Calculated properties

We ran r²SCAN with spin–orbit coupling on HgCsAsSe$_3$ (No. 14) and found that its hole-band spin splitting is 0.00 meV, its valence-band spin-splitting coefficient α is 0.00 eV Å, its conduction-electron spin splitting is 0.00 meV and its spin-splitting coefficient α$_{CB}$ is 0.00 eV Å.